Q: What does r2SCAN meta-GGA give for Mn-decorated Σ5 (210)[001] symmetric tilt GB in face-centred cubic Cu (on Cu sites, solute coverage 1.17 atoms/nm²)?
A: The nearest-neighbour Mn–Cu spacing (minimum) is 2.65 angstrom, the Bader partial charge on the Mn solute is 0.77 e, the segregation-induced normal expansion of the grain boundary, relative to the undecorated boundary is 0.05 angstrom and the Mn solute magnetic moment is 4.12 Bohr magnetons.